Computed values

Task: estimate the DFT (PBEsol) result for NiGe in R-3m.
Answer: electronic density of states near the Fermi level (within about 0.2 eV) 0.664 states/eV per atom and mean Fermi speed 4.269 10⁵ m/s

Task: estimate the DFT (r2SCAN) result for a two-dimensional crystal of SbSe4Ta in Cm, no. 8 (3 layers).
Answer: electronic density of states near the Fermi level (within about 0.2 eV) 0.273 states/eV per atom

Q: What does rVV10 give for a slab cut parallel to the (010) plane of PtSi2Ti (about 11 Å thick (on the ordered crystal's own axes))?
A: The electronic density of states near the Fermi level (within about 0.2 eV) is 0.762 states/eV per atom.

Task: estimate the DFT (PBEsol) result for the (010) surface of TiIrO4 in Cmmm (6.5 Å film).
Answer: electronic density of states near the Fermi level (within about 0.2 eV) 0.613 states/eV per atom

Q: What does rVV10 give for orthorhombic iridium monosilicide?
A: The electronic density of states near the Fermi level (within about 0.2 eV) is 0.399 states/eV per atom.

Q: What does DFT (PBE) give for a slab cut parallel to the (110) plane of GaLi2PTe (about 10 Å thick (on the ordered crystal's own axes)) (remark: doubtful)?
A: The electronic density of states near the Fermi level (within about 0.2 eV) is 0.268 states/eV per atom.

Task: estimate the DFT (LDA) result for the MnNb(10-10) surface in R-3m, no. 166 (4.3 Å film) (remark: doubtful).
Answer: electronic density of states near the Fermi level (within about 0.2 eV) 1.613 states/eV per atom

Task: estimate the DFT (LDA) result for the Ni3Sb2Sn2(001) surface in C2/m, no. 12 (15.1 Å film).
Answer: electronic density of states near the Fermi level (within about 0.2 eV) 0.448 states/eV per atom

Q: What does DFT (PBE) give for Al2CoCu in Pmn2_1, no. 31?
A: The electronic density of states near the Fermi level (within about 0.2 eV) is 0.466 states/eV per atom.

Task: estimate the optB88-vdW result for the (010) surface of PtNiGeSi in P21/m (3.5 Å film).
Answer: electronic density of states near the Fermi level (within about 0.2 eV) 0.410 states/eV per atom

Q: What does DFT (PBE) give for the WC-type niobium nitride(11-20) surface (10.3 Å film)?
A: The electronic density of states near the Fermi level (within about 0.2 eV) is 0.462 states/eV per atom.

Q: What does DFT (LDA) give for the CaCo2P2(100) surface in I4/mmm, no. 139 (7.6 Å film)?
A: The electronic density of states near the Fermi level (within about 0.2 eV) is 0.512 states/eV per atom and the max. atomic spin moment m_s is 0.000 μ_B.

Task: estimate the r²SCAN+rVV10 result for the NiPtSi2(010) surface in Pmc2_1, no. 26 (5.8 Å film) (remark: doubtful).
Answer: electronic density of states near the Fermi level (within about 0.2 eV) 0.610 states/eV per atom

Task: estimate the DFT (PBEsol) result for the GdPt3(111) surface in Pm-3m, no. 221 (11.8 Å film).
Answer: electronic density of states near the Fermi level (within about 0.2 eV) 0.885 states/eV per atom, degree of spin polarisation around E_F 2.47 % and max. atomic spin moment m_s 6.921 μ_B

Q: What does DFT (PBEsol) give for HfSe3TeZr in Pm, no. 6 (remark: doubtful)?
A: The electronic density of states near the Fermi level (within about 0.2 eV) is 0.157 states/eV per atom.

Q: What does DFT (LDA) give for the dicobalt boride(101) surface in I4/mcm, no. 140 (4.8 Å film)?
A: The electronic density of states near the Fermi level (within about 0.2 eV) is 1.285 states/eV per atom, the degree of spin polarisation around E_F is -69.75 % and the max. atomic spin moment m_s is 1.103 μ_B.

Q: What does vdW-DF-cx give for the Co3Cu2(001) surface in Immm, no. 71 (12.6 Å film)?
A: The electronic density of states near the Fermi level (within about 0.2 eV) is 1.033 states/eV per atom, the degree of spin polarisation around E_F is -67.54 % and the max. atomic spin moment m_s is 1.601 μ_B.

Q: What does PW91 give for the AuLi2NiO4(100) surface in I-4m2, no. 119 (10.8 Å film)?
A: The electronic density of states near the Fermi level (within about 0.2 eV) is 0.426 states/eV per atom.

Q: What does DFT (LDA) give for the Ni3Pd(100) surface in Pmmn, no. 59 (8.3 Å film)?
A: The electronic density of states near the Fermi level (within about 0.2 eV) is 1.984 states/eV per atom, the degree of spin polarisation around E_F is -80.31 % and the max. atomic spin moment m_s is 0.716 μ_B.

Task: estimate the DFT (r2SCAN) result for the CHf2N(11-20) surface in R-3m, no. 166 (8.1 Å film).
Answer: electronic density of states near the Fermi level (within about 0.2 eV) 0.325 states/eV per atom

Q: What does DFT (PBE) give for the Al2CoNi(100) surface in Pmma, no. 51 (6.1 Å film)?
A: The electronic density of states near the Fermi level (within about 0.2 eV) is 0.604 states/eV per atom.

Q: What does DFT (PBE) give for a slab cut parallel to the (10-11) plane of tellurium (about 15 Å thick, with S for the outermost Te)?
A: The electronic density of states near the Fermi level (within about 0.2 eV) is 0.460 states/eV per atom.

Task: estimate the DFT (PBEsol) result for the (110) surface of FeCoNi2B2 in Fmm2 (3.6 Å film).
Answer: electronic density of states near the Fermi level (within about 0.2 eV) 0.843 states/eV per atom, degree of spin polarisation around E_F -44.54 % and max. atomic spin moment m_s 2.471 μ_B

Q: What does RPBE give for the (110) surface of Li3In in Fm-3m (4.7 Å film) (remark: doubtful)?
A: The electronic density of states near the Fermi level (within about 0.2 eV) is 0.438 states/eV per atom.

Task: estimate the DFT (PBE) result for the (101) surface of BaNi2P2 in I4/mmm (11.3 Å film).
Answer: electronic density of states near the Fermi level (within about 0.2 eV) 0.680 states/eV per atom

Q: What does DFT (PBEsol) give for a slab cut parallel to the (10-10) plane of diniobium carbide (about 11 Å thick, with W for the outermost Nb)?
A: The electronic density of states near the Fermi level (within about 0.2 eV) is 0.610 states/eV per atom.

Q: What does DFT (PBEsol) give for the α-titanium(11-20) surface in P6_3/mmc, no. 194 (7.3 Å film) (remark: doubtful)?
A: The electronic density of states near the Fermi level (within about 0.2 eV) is 1.130 states/eV per atom.

Task: estimate the DFT (PBE) result for the (010) surface of Ga in Cmce (15.6 Å film) (remark: doubtful).
Answer: electronic density of states near the Fermi level (within about 0.2 eV) 0.502 states/eV per atom

Q: What does BLYP give for the HfTi2(100) surface in C2/m, no. 12 (9.7 Å film)?
A: The electronic density of states near the Fermi level (within about 0.2 eV) is 1.442 states/eV per atom.

Task: estimate the DFT (PBEsol) result for the (110) surface of VAuZn2 in P4/mmm (7.7 Å film).
Answer: electronic density of states near the Fermi level (within about 0.2 eV) 0.539 states/eV per atom

Task: estimate the DFT (PBEsol) result for the (10-10) surface of CoCu in P63/mmc (6.4 Å film).
Answer: electronic density of states near the Fermi level (within about 0.2 eV) 0.951 states/eV per atom, degree of spin polarisation around E_F -65.24 % and max. atomic spin moment m_s 1.725 μ_B

Q: What does DFT (r2SCAN) give for a slab cut parallel to the (110) plane of NiZn (about 12 Å thick, with Ag for the outermost Zn) (remark: doubtful)?
A: The electronic density of states near the Fermi level (within about 0.2 eV) is 0.525 states/eV per atom.